Calculated properties

Hg1 In3 K1 in I4mm, #107 by r2SCAN meta-GGA → mean Bader charge (K) 0.76 e, mean Bader charge (Hg) -0.67 e, mean Bader charge (In) -0.03 e
F6 Fe1 Ga1 In1 in C2, #5 by r2SCAN+U → net magnetic moment 0.44 μB/atom
Cs2MnP4O12 in P21/c by r2SCAN+U → electron density of states mass 0.50 m_e, effective density of conduction states at 300 K 8.8e+18 per cm³, distance to the next conduction band of its spin 0.70 eV, hole mass 48 m_e, hole density of states mass 14 m_e, effective density of valence states at 300 K 1.3e+21 per cm³
As4 Cu1 Mg1 Sn2 in I-4, #82 by r2SCAN+rVV10 → calculated band gap 0.00 eV
Li1 Pb1 S3 Sb1 in P21/m, #11 by r2SCAN meta-GGA → volume 23.9 Å³/atom
Ag5BiTe4 in Pmmn by r2SCAN+rVV10 shifted to the HSE06 gap → calculated onset above band gap 0.28 eV, onset of direct absorption at 10 per μm 1.56 eV, direct absorption at 589 nm 44 per μm, efficiency of an ideal solar cell 0.5 μm thick by direct absorption 7.7 %
Cu2 Mn1 O6 Pa1 in P1, #1 by HSE06 hybrid DFT → calculated least direct gap 3.06 eV, calculated band gap with spin-orbit coupling 2.94 eV
LiH2SI in Pmma by HSE06 hybrid DFT → calculated least direct gap 4.97 eV, calculated band gap with spin-orbit coupling 4.49 eV, calculated least direct gap with spin-orbit coupling 4.65 eV